First-principles data

compound & symmetry & functional & remark & enthalpy of formation [eV per atom] \\
\hline
CoFeBaP2 & I-4m2 & r2SCAN & - & -0.8 \\
PbBa3O4 & Amm2 & vdW-DF-C09 & doubtful: it includes the strain energy of another functional's geometry & -2.5 \\
FeSc3C4 & Immm & PET-OMat-S (machine-learned potential) & - & -0.5 \\
Hf2PSe2 & R-3m & rVV10 & - & -1.2 \\
Al2Pt7CaSr2 & R-3m & r²SCAN+SOC & doubtful: it includes the strain energy of another functional's geometry & -1.0 \\
ordered Cd0.5Zn0.5S & I-42d & rMS-RPBEl & doubtful: it includes the strain energy of another functional's geometry & -0.6 \\
Au2Sr3Ba2O8 & Fmm2 & PBEsol & - & -2.0 \\
Sn2PbCaTe2S2 & Imma & MACE-MPA-0 (machine-learned potential) & - & -0.7 \\